DFT results

Calculations on CoPt2 in I4/mmm with r2SCAN yield a magnetization M of 0.9 μB/atom.
With MVS, we obtain for Ti2MoCo in P4/mmm a magnetization M of 0.1 μB/atom.
With MS-PBEl, we obtain for KEuO2 in R-3m a magnetization M of 1.5 μB/atom.
Calculations on Co4NNi4 in I4/mmm (1 + 1 superlattice) with LDA yield a magnetization M of 0.8 μB/atom.